First-principles data

Within DFT-PBEsol, orthorhombic Ti2AgAu3 (Imma) (remark: doubtful: the cell and its end members may not have kept one structure) is found to have a mixing energy relative to TiAg2 and TiAu2 in the P4/nmm structure of -52.65 meV atom⁻¹.